NbS2 (niobium sulfide) in No. 166 by rVV10 => mean atomic volume 20.4 Å^3/atom
PtCu4Ni2 intermetallic in No. 2 by r2SCAN+rVV10 (remark: doubtful: it includes the strain energy of another functional's geometry) => mixing energy relative to PtNi6 and PtCu6 in the R-3 structure 36.64 meV atom⁻¹
FePt3Cu2 in Cmmm by EAM (force field) => G_Hill 53.24 GPa, Young's modulus (Voigt–Reuss–Hill average) 146.7 GPa, ν_VRH 0.378, polycrystalline longitudinal sound velocity 4.042 km/s, polycrystalline shear wave velocity 1.792 km/s, Debye characteristic temperature from elastic data 257.2 K
BaCaRh6Ge4 (barium calcium rhodium germanide) in No. 191 by DFT-PBEsol => formation enthalpy -0.69 eV per atom
BaBi3 intermetallic in No. 221, (111) surface plane, 8.8-Å-thick slab by TASK => work function 3.00 eV
L12 AgCu3 by DFT-r2SCAN (remark: doubtful) => ⟨vF⟩ 9.016 10⁵ m/s
Hf3ZrS2Se6 in No. 6, 2D sheet, 2-layer-thick film by r2SCAN+D3(BJ) => hole eff. mass (directional harmonic avg.) 0.211 mₑ
BaSrCdPBi in No. 36 by DFT-PBEsol (remark: without LO-TO splitting) => highest Γ-point phonon frequency 240 1/cm
Hf2CSi in No. 194 by DFT-PBEsol => B0 173 GPa
K7NbAs4 (potassium niobium arsenide) in No. 31, Sr incorporated on the K sublattice (3-fold site), 1 of 14 replaced by DFT-HSE06 => cell length a 10.53 Å, unit-cell parameter b 9.324 Å, c-axis length 8.277 Å, average nearest-neighbor distance at the 3-coordinate dopant site 3.076 Å, volumetric strain based on volume per atom 2.530 %
SrCu3Ge2 (strontium copper germanide) in No. 12 by DFT-r2SCAN => cell length a 15.71 Å, unit-cell parameter b 4.072 Å, c-axis length 7.254 Å, theoretical density 6.640 g/cm³, average nearest-neighbor distance ⟨dNN⟩ 2.557 Å, lattice angle β of the conventional cell 114.1 deg
Pb2Ti3O8 (lead titanium oxide) in No. 12, (110) surface plane, 10.6-Å-thick slab by r2SCAN+rVV10 => calculated bandgap energy 2.70 eV
antiperovskite Mn4N by DFT-r2SCAN => magnetization M 2.82 μ_B/atom [expt.: saturation moment per atom = 0.24 μB (net moment per unit cell of Mn4N)]
Re2SeTe3 in No. 2, neutral Se self-interstitial, supercell of 36 atoms by DFT-HSE06 => calculated widest gap in the density of states around EF 0.890 eV, calculated ε(lowest unoccupied) − ε(highest occupied) 0.890 eV
Ti6PtGe2 (titanium platinum germanide) in No. 189, neutral antisite Ti on the Ge sublattice, 27-atom simulation cell, with respect to the elemental phases by r2SCAN+rVV10 (remark: doubtful: it includes the strain energy of another functional's geometry) => energy of formation 2.32 eV
TlBi2Cl7 in P-1, neutral Tl vacancy, 40-atom cell, from the pure elements by mBEEF (remark: doubtful: it includes the strain energy of another functional's geometry) => energy of formation 3.37 eV
Fr4ZrTe4 (francium zirconium telluride) in No. 42 by DFT-r2SCAN => mean atomic volume 54.3 Å^3/atom
TiAl2 in P63/mmc, neutral Ti vacancy, 36-atom cell by optB88-vdW => DOS within ~0.4 eV of EF 0.529 states/eV per atom
TaMo4S10 (tantalum molybdenum sulfide) in No. 8, 2D sheet, 1 ML by rVV10 => cleavage energy 0.49 J m⁻²
SnGeTe3 in No. 162 by r2SCAN+rVV10 => mean atomic volume 31.8 Å^3/atom
Cd2SnO4 (cadmium tin oxide) in No. 12, neutral vacant Cd site, supercell of 28 atoms by DFT-PBEsol => net magnetic moment of the simulation cell (spin only) 2 Bohr magnetons, maximum local spin moment 0.487 Bohr magnetons
orthorhombic perovskite CaCrO3, (001) surface plane, 7.8-Å-thick slab by r2SCAN+rVV10 (remark: not the ground state) => calculated bandgap energy 0.00 eV
BaCaGeS4 in No. 11, Br incorporated on the S sublattice (site 1 of 3), 1 of 16 replaced by DFT-r2SCAN (remark: doubtful) => calculated widest gap in the density of states around EF 1.029 eV
TiPt3S8 (titanium platinum sulfide) in No. 164, neutral vacant Ti site, 48-atom simulation cell, with respect to the elemental phases by HSE06+D3(BJ) (remark: doubtful: it includes the strain energy of another functional's geometry) => energy of formation 9.12 eV
TiSiNbGe3 in No. 5, (100) surface plane, 6.4-Å-thick slab by mBEEF => DOS within ~0.2 eV of EF 0.512 states/eV per atom
Bi2S2Se, As incorporated on the Se sublattice in a sheet, 1 of 7 replaced by DFT (LDA) => net magnetic moment of the simulation cell (spin only) 0.997 Bohr magnetons, maximum local spin moment 0.359 Bohr magnetons
CsCrTe2 in R-3m, (11-20) surface, 8.3 Å film by DFT-PBEsol => magnetization M 0.75 μ_B/atom
Ba2PrSbO6 in No. 148 by DFT-PBEsol => maximum local spin moment 1.764 Bohr magnetons
CdHgTe2 in Pnma by DFT-HSE06 => calculated bandgap energy 1.03 eV
NaC (sodium carbide) in No. 71, (010) surface plane, 13.5-Å-thick slab by DFT-HSE06 => calculated bandgap energy 4.38 eV
Ca2ZnNAs in No. 123, Sb incorporated on the As sublattice, 1 of 6 replaced by WC => DOS within ~0.4 eV of EF 0.111 states/eV per atom
vysotskite (PdS) in No. 84, Fe incorporated on the Pd sublattice (site 2 of 3), 1 of 16 replaced by DFT-PBEsol (remark: doubtful) => net magnetic moment of the simulation cell (spin only) 2.074 Bohr magnetons